1. Mn16SiC4 (C2/m): DFT-r2SCAN elastic constant (C46) -5.8 GPa
2. SmCdTl (P63/mmc): DFT-r2SCAN elastic constant (C11) 127 GPa, elastic constant (C12) 42.4 GPa, elastic constant (C13) 40.5 GPa, elastic constant (C33) 74.9 GPa, elastic constant (C44) 39.1 GPa